DFT results

compound & space group & system & method & remark & result \\
\hline
HfVTi2O8 & Cmm2 & -1% biaxial strain in the (100) plane & PET-OMat-S (machine-learned potential) & - & energy difference ΔE with respect to the unstrained lattice 3.696 meV/atom; direction-averaged in-plane stress σ_ip (positive for tension) -5.484 GPa \\
GaIn2PSb2 & I-4m2, no. 119 & uniaxial strain ε = -2% along [001] & DFT (PBEsol) & - & energy difference ΔE with respect to the unstrained lattice 1.807 meV/atom; uniaxial normal stress (compression negative) -0.963 GPa \\
GeMo3Ta3Zn & R3, no. 146 & uniaxial strain ε = +1.6% along [0001] & PET-OMAD-S (machine-learned potential) & - & energy difference ΔE with respect to the unstrained lattice 2.534 meV/atom; uniaxial normal stress (compression negative) 3.273 GPa \\
delta′-NbN & P63/mmc & -1% biaxial strain in the (10-10) plane & PET-OMAD-S (machine-learned potential) & - & energy difference ΔE with respect to the unstrained lattice 3.619 meV/atom; direction-averaged in-plane stress σ_ip (positive for tension) -5.602 GPa \\
C2Se2Zn & Pc, no. 7 & under biaxial strain of +1.2% in the (010) plane & DFT (PBEsol) & - & energy difference ΔE with respect to the unstrained lattice 1.010 meV/atom; direction-averaged in-plane stress σ_ip (positive for tension) 1.343 GPa \\
Al9Pt2 & P21/c, no. 14 & under biaxial strain of +1.5% in the (001) plane & PET-OMat-S (machine-learned potential) & - & energy difference ΔE with respect to the unstrained lattice 4.603 meV/atom; direction-averaged in-plane stress σ_ip (positive for tension) 2.866 GPa \\
NbRu2Ta & P4/mmm, no. 123 & +1.6% biaxial (001) strain at constant perpendicular cell length & optB88-vdW & doubtful & energy difference ΔE with respect to the unstrained lattice 13.22 meV/atom \\
C3NbTaTi & I4mm, no. 107 & under biaxial strain of -0.8% in the (001) plane & CHGNet 0.3.0 (machine-learned potential) & - & energy difference ΔE with respect to the unstrained lattice 1.774 meV/atom; direction-averaged in-plane stress σ_ip (positive for tension) -3.123 GPa \\
Ti7NbC4 & R3m & +1.2% biaxial strain in the (10-10) plane & GFN1-xTB (tight binding) & - & energy difference ΔE with respect to the unstrained lattice 4.025 meV/atom; direction-averaged in-plane stress σ_ip (positive for tension) 3.860 GPa \\
rock-salt ClLi & - & under biaxial strain of +3% in the (111) plane & DFT-LDA & - & energy difference ΔE with respect to the unstrained lattice 6.958 meV/atom; direction-averaged in-plane stress σ_ip (positive for tension) 2.314 GPa \\
chalcopyrite CdGeP2 & I-42d & +0.75% uniaxial strain along [100] & DFT (PBEsol) & - & energy difference ΔE with respect to the unstrained lattice 0.256 meV/atom; uniaxial normal stress (compression negative) 0.529 GPa \\
In2Si2O7 & C2/m & +2% biaxial strain in the (001) plane & DFT (PBE) & - & energy difference ΔE with respect to the unstrained lattice 5.614 meV/atom; direction-averaged in-plane stress σ_ip (positive for tension) 3.532 GPa \\
KLaO6Sn2 & Amm2, no. 38 & +2% biaxial (010) strain at constant perpendicular cell length & PET-OMat-S (machine-learned potential) & - & energy difference ΔE with respect to the unstrained lattice 10.41 meV/atom; direction-averaged in-plane stress σ_ip (positive for tension) 5.532 GPa \\
NbO4Zr & P4/mmm, no. 123 & +3.6% axial strain along [110] at fixed cross-section & MACE-MPA-0 (machine-learned potential) & - & energy difference ΔE with respect to the unstrained lattice 21.25 meV/atom; uniaxial normal stress (compression negative) 16.60 GPa \\
GeO8Si2W & C2/m, no. 12 & uniaxial strain ε = +1% along [010] & PET-OMat-S (machine-learned potential) & - & energy difference ΔE with respect to the unstrained lattice 1.163 meV/atom; uniaxial normal stress (compression negative) 3.942 GPa \\
CoRu5 & P-3m1, no. 164 & under biaxial strain of +3% in the (0001) plane & MACE-MPA-0 (machine-learned potential) & - & energy difference ΔE with respect to the unstrained lattice 46.10 meV/atom; direction-averaged in-plane stress σ_ip (positive for tension) 16.90 GPa \\
NiSe2 & Pa-3, no. 205 & under biaxial strain of -3% in the (111) plane & PET-OMat-S (machine-learned potential) & - & energy difference ΔE with respect to the unstrained lattice 13.44 meV/atom; direction-averaged in-plane stress σ_ip (positive for tension) -4.380 GPa \\
GeS4Sn & I-4, no. 82 & +2.4% axial strain along [100] at fixed cross-section & MACE-MPA-0 (machine-learned potential) & - & energy difference ΔE with respect to the unstrained lattice 1.425 meV/atom; uniaxial normal stress (compression negative) 0.670 GPa \\
chalcopyrite MgP2Si & I-42d, no. 122 & uniaxial strain ε = +1.6% along [001] & MACE-MPA-0 (machine-learned potential) & - & energy difference ΔE with respect to the unstrained lattice 0.654 meV/atom; uniaxial normal stress (compression negative) 0.645 GPa \\
In2SSe & - & 2D form, in-plane strain: +1.2%, biaxial & DFT (PBE) & - & energy difference ΔE with respect to the unstrained lattice 2.115 meV/atom; mean normal membrane stress (tension positive) 0.775 N/m \\
orthorhombic FeSe2 & - & under biaxial strain of -1% in the (010) plane & LDA+U & - & energy difference ΔE with respect to the unstrained lattice 3.362 meV/atom; direction-averaged in-plane stress σ_ip (positive for tension) -3.302 GPa \\
O4SiTi & Cmmm, no. 65 & +1.6% biaxial (001) strain at constant perpendicular cell length & DFT (PBE) & - & energy difference ΔE with respect to the unstrained lattice 6.409 meV/atom; direction-averaged in-plane stress σ_ip (positive for tension) 7.041 GPa \\
Pb6SSe3Te2 & Pm, no. 6 & +3% axial strain along [001] at fixed cross-section & GFN1-xTB (tight binding) & - & energy difference ΔE with respect to the unstrained lattice 7.446 meV/atom; uniaxial normal stress (compression negative) 2.167 GPa \\
Br6K2Se & Fm-3m, no. 225 & under biaxial strain of +1% in the (001) plane & DFT (PBEsol) & - & energy difference ΔE with respect to the unstrained lattice 0.330 meV/atom; direction-averaged in-plane stress σ_ip (positive for tension) 0.190 GPa \\
Ga2SeTe & P63mc, no. 186 & under biaxial strain of +3% in the (0001) plane & r2SCAN+rVV10 & - & energy difference ΔE with respect to the unstrained lattice 15.16 meV/atom; direction-averaged in-plane stress σ_ip (positive for tension) 2.788 GPa \\
monoclinic Ba2BiO6Ta & - & -1.5% biaxial (100) strain at constant perpendicular cell length & WC & - & energy difference ΔE with respect to the unstrained lattice 7.899 meV/atom; direction-averaged in-plane stress σ_ip (positive for tension) -5.582 GPa \\
In2AlP2As & Cm & +2% uniaxial strain along [010] & DFT (PBEsol) & - & energy difference ΔE with respect to the unstrained lattice 2.710 meV/atom; uniaxial normal stress (compression negative) 1.781 GPa \\
Al4As3P & Cm, no. 8 & under biaxial strain of -0.75% in the (001) plane & GFN1-xTB (tight binding) & - & energy difference ΔE with respect to the unstrained lattice 0.845 meV/atom; direction-averaged in-plane stress σ_ip (positive for tension) -0.837 GPa \\
HgO3Zn2 & R3, no. 146 & +3.6% biaxial (0001) strain at constant perpendicular cell length & SevenNet-0+D3(BJ) (machine-learned potential) & - & energy difference ΔE with respect to the unstrained lattice 24.21 meV/atom; direction-averaged in-plane stress σ_ip (positive for tension) 7.298 GPa \\
AsNb2P3 & Cm, no. 8 & uniaxial strain ε = -1.5% along [001] & DFT (PBE) & - & energy difference ΔE with respect to the unstrained lattice 2.859 meV/atom; uniaxial normal stress (compression negative) -3.612 GPa \\
CN2Ta3 & Amm2, no. 38 & under biaxial strain of +0.5% in the (010) plane & DFT (PBEsol) & - & energy difference ΔE with respect to the unstrained lattice 1.085 meV/atom; direction-averaged in-plane stress σ_ip (positive for tension) 3.082 GPa \\
Ge3Si & R-3m, no. 166 & under biaxial strain of +1% in the (0001) plane & Tersoff (force field) & - & energy difference ΔE with respect to the unstrained lattice 2.588 meV/atom; direction-averaged in-plane stress σ_ip (positive for tension) 1.862 GPa \\